DFT results

PBEsol+D3(BJ) predicts that CdMg<sub>4</sub>S<sub>2</sub>Se<sub>3</sub> (I-4m2, No. 119) has a lowest optical phonon frequency at Γ (imaginary shown as negative) of 39.56 cm^-1.
SevenNet-0 (machine-learned potential) predicts that O<sub>8</sub>Se<sub>2</sub>SrTl<sub>2</sub> (R-3m, No. 166) has a lowest optical phonon frequency at Γ (imaginary shown as negative) of -57.58 cm^-1.